Computed values

formula, space group, system, method, result
SnGeBi₄Se₈, -, two-dimensional (2D) nanosheet, HSE06+D3(BJ), theoretical band gap 0.25 eV
ScInN2, R-3m, +3% uniaxial strain along [0001], PET-MAD-S 1.6 (machine-learned potential), volume 12.1 Å³ per atom